First-principles data

TaWMoMn [F-43m]
functional: DFT (r2SCAN)
interband contribution to ε_2 at 0.5 eV: 75
interband contribution to ε_2 at 0.75 eV: 26
interband contribution to ε_2 at 1 eV: 26
interband contribution to ε_2 at 1.25 eV: 49
interband contribution to ε_2 at 1.5 eV: 64
interband contribution to ε_2 at 2 eV: 39

ZnAg2Sc3 [P4/mmm]
functional: DFT (r2SCAN)
interband contribution to ε_2 at 3 eV: 8.5
interband contribution to ε_2 at 5 eV: 7.3

Sr2Ni5Ga4 [Fmmm]
functional: DFT (r2SCAN)
interband contribution to ε_2 at 3 eV: 9.4
interband contribution to ε_2 at 5 eV: 6.1

RhNiAs4 [P21/c]
functional: DFT (r2SCAN)
interband contribution to ε_2 at 0.5 eV: 58
interband contribution to ε_2 at 0.75 eV: 29
interband contribution to ε_2 at 1 eV: 19
interband contribution to ε_2 at 1.25 eV: 20
interband contribution to ε_2 at 1.5 eV: 25
interband contribution to ε_2 at 2 eV: 29

AlNi8Y3 [R3m]
functional: DFT (r2SCAN)
interband contribution to ε_2 at 0.5 eV: 79
interband contribution to ε_2 at 0.75 eV: 60
interband contribution to ε_2 at 1 eV: 42
interband contribution to ε_2 at 1.25 eV: 38
interband contribution to ε_2 at 1.5 eV: 30
interband contribution to ε_2 at 2 eV: 20

Pd3V [P63/mmc]
functional: DFT (r2SCAN)
interband contribution to ε_2 at 3 eV: 18
interband contribution to ε_2 at 5 eV: 5.9

L10 RhV
functional: DFT (r2SCAN)
interband contribution to ε_2 at 3 eV: 24
interband contribution to ε_2 at 5 eV: 9.7

Pd6Ba2SbAs [R-3m]
functional: DFT (r2SCAN)
interband contribution to ε_2 at 3 eV: 8.6
interband contribution to ε_2 at 5 eV: 4.9

Cu3GeSe2S2 [C2]
functional: DFT (r2SCAN)
interband contribution to ε_2 at 3 eV: 4.1
interband contribution to ε_2 at 5 eV: 6.7

Ti4C2BiAs [P-6m2]
functional: DFT (r2SCAN)
interband contribution to ε_2 at 0.5 eV: 67
interband contribution to ε_2 at 0.75 eV: 51
interband contribution to ε_2 at 1 eV: 48
interband contribution to ε_2 at 1.25 eV: 31
interband contribution to ε_2 at 1.5 eV: 18
interband contribution to ε_2 at 2 eV: 17

Sc6CoAs2 [P-62m]
functional: DFT (r2SCAN)
interband contribution to ε_2 at 3 eV: 11
interband contribution to ε_2 at 5 eV: 8.4

YNi2AsN [Cmcm]
functional: DFT (r2SCAN)
interband contribution to ε_2 at 3 eV: 10
interband contribution to ε_2 at 5 eV: 6.6

Mg15Sb [P-6m2]
functional: DFT (r2SCAN)
interband contribution to ε_2 at 0.5 eV: 168
interband contribution to ε_2 at 0.75 eV: 119
interband contribution to ε_2 at 1 eV: 85
interband contribution to ε_2 at 1.25 eV: 47
interband contribution to ε_2 at 1.5 eV: 30
interband contribution to ε_2 at 2 eV: 15

Ag7Au3Sn [P3m1]
functional: DFT (r2SCAN)
interband contribution to ε_2 at 3 eV: 5.4
interband contribution to ε_2 at 5 eV: 3.9

Ru4BaAs12 skutterudite
functional: DFT (r2SCAN)
interband contribution to ε_2 at 3 eV: 23
interband contribution to ε_2 at 5 eV: 13

Pt3PdHf2 [Pmc21]
functional: DFT (r2SCAN)
interband contribution to ε_2 at 0.5 eV: 44
interband contribution to ε_2 at 0.75 eV: 38
interband contribution to ε_2 at 1 eV: 37
interband contribution to ε_2 at 1.25 eV: 32
interband contribution to ε_2 at 1.5 eV: 31
interband contribution to ε_2 at 2 eV: 23

InPt2Ba [P63/mmc]
functional: DFT (r2SCAN)
interband contribution to ε_2 at 0.5 eV: 67
interband contribution to ε_2 at 0.75 eV: 40
interband contribution to ε_2 at 1 eV: 19
interband contribution to ε_2 at 1.25 eV: 12
interband contribution to ε_2 at 1.5 eV: 10
interband contribution to ε_2 at 2 eV: 8.6

SnInMgLa [Pmmm]
functional: DFT (r2SCAN)
interband contribution to ε_2 at 0.5 eV: 46
interband contribution to ε_2 at 0.75 eV: 31
interband contribution to ε_2 at 1 eV: 31
interband contribution to ε_2 at 1.25 eV: 32
interband contribution to ε_2 at 1.5 eV: 30
interband contribution to ε_2 at 2 eV: 18

Mg8Y3 [R-3m]
functional: DFT (r2SCAN)
interband contribution to ε_2 at 3 eV: 11
interband contribution to ε_2 at 5 eV: 4.1

CoRh3 [P63/mmc]
functional: DFT (r2SCAN)
interband contribution to ε_2 at 3 eV: 19
interband contribution to ε_2 at 5 eV: 5.7

Bi4Pd2Rh [C2/m]
functional: DFT (r2SCAN)
interband contribution to ε_2 at 0.5 eV: 75
interband contribution to ε_2 at 0.75 eV: 78
interband contribution to ε_2 at 1 eV: 58
interband contribution to ε_2 at 1.25 eV: 37
interband contribution to ε_2 at 1.5 eV: 30
interband contribution to ε_2 at 2 eV: 19

Cu4Sc3Ge2Si2 [Immm]
functional: DFT (r2SCAN)
interband contribution to ε_2 at 3 eV: 17
interband contribution to ε_2 at 5 eV: 9.9

Ga7Ni2Y3 [Cmmm]
functional: DFT (r2SCAN)
interband contribution to ε_2 at 0.5 eV: 41
interband contribution to ε_2 at 0.75 eV: 41
interband contribution to ε_2 at 1 eV: 39
interband contribution to ε_2 at 1.25 eV: 41
interband contribution to ε_2 at 1.5 eV: 35
interband contribution to ε_2 at 2 eV: 15

Cu6Au2Ge [P2/m]
functional: DFT (r2SCAN)
interband contribution to ε_2 at 0.5 eV: 104
interband contribution to ε_2 at 0.75 eV: 78
interband contribution to ε_2 at 1 eV: 46
interband contribution to ε_2 at 1.25 eV: 34
interband contribution to ε_2 at 1.5 eV: 22
interband contribution to ε_2 at 2 eV: 14

SnTeSe [Pnma]
functional: r²SCAN+rVV10
interband contribution to ε_2 at 0.5 eV: 26
interband contribution to ε_2 at 0.75 eV: 15
interband contribution to ε_2 at 1 eV: 22
interband contribution to ε_2 at 1.25 eV: 28
interband contribution to ε_2 at 1.5 eV: 21
interband contribution to ε_2 at 2 eV: 14

AlV3H3 [Pm-3n]
functional: DFT (r2SCAN)
interband contribution to ε_2 at 0.5 eV: 31
interband contribution to ε_2 at 0.75 eV: 25
interband contribution to ε_2 at 1 eV: 28
interband contribution to ε_2 at 1.25 eV: 29
interband contribution to ε_2 at 1.5 eV: 28
interband contribution to ε_2 at 2 eV: 35

Nb6WIn [Pm-3]
functional: DFT (r2SCAN)
interband contribution to ε_2 at 0.5 eV: 131
interband contribution to ε_2 at 0.75 eV: 82
interband contribution to ε_2 at 1 eV: 78
interband contribution to ε_2 at 1.25 eV: 56
interband contribution to ε_2 at 1.5 eV: 42
interband contribution to ε_2 at 2 eV: 28

InAuCuPd [F-43m]
functional: DFT (r2SCAN)
interband contribution to ε_2 at 3 eV: 5.1
interband contribution to ε_2 at 5 eV: 5.3

Au3CuCa [I4mm]
functional: DFT (r2SCAN)
interband contribution to ε_2 at 3 eV: 8.0
interband contribution to ε_2 at 5 eV: 5.3

SnInRh2 [P4/mmm]
functional: DFT (r2SCAN)
interband contribution to ε_2 at 3 eV: 9.8
interband contribution to ε_2 at 5 eV: 10

VTiC [P3m1]
functional: DFT (r2SCAN)
interband contribution to ε_2 at 3 eV: 20
interband contribution to ε_2 at 5 eV: 8.7

La2PdCu3As4 [P-4m2]
functional: DFT (r2SCAN)
interband contribution to ε_2 at 0.5 eV: 42
interband contribution to ε_2 at 0.75 eV: 24
interband contribution to ε_2 at 1 eV: 18
interband contribution to ε_2 at 1.25 eV: 13
interband contribution to ε_2 at 1.5 eV: 16
interband contribution to ε_2 at 2 eV: 21